Compound & Symmetry & measured & Method & Remark & Bulk modulus B [GPa] \\
\hline
HfN & P63/mmc & HfN (rock salt, Fm-3m): bulk modulus 306 GPa (from single-crystal elastic constants) & PBEsol & - & 286 \\
Au5Pd3 & #139 & - & EAM (force field) & - & 176 \\
SiGeO4 & Cmmm & - & PBE & - & 229 \\
ordered Sn0.5Si0.5O2 & #18 & - & PBEsol & - & 238 \\
ordered Hf0.75Zr0.25N & #12 & - & PET-OMat-S (machine-learned potential) & - & 249 \\
cubic BaPbO3 & Pm-3m & - & SevenNet-0 (machine-learned potential) & - & 98 \\
ordered Cs2Hf0.5Zr0.5I6 & #166 & - & PBEsol & - & 11 \\
CaMn3Te4 & P-3m1 & - & PET-OMat-S (machine-learned potential) & not the ground state & 37 \\
B3N2P & #8 & - & GFN1-xTB (tight binding) & - & 271 \\
ordered Cd0.625Hg0.375S0.875Se0.125 & #160 & - & PET-OMat-S (machine-learned potential) & - & 50 \\
antifluorite magnesium stannide & - & bulk modulus 41.3 GPa (Voigt average from measured stiffnesses) & AM05 & - & 44 \\
face-centered cubic iridium & - & bulk modulus 370 GPa (fcc) & PBE & - & 349 \\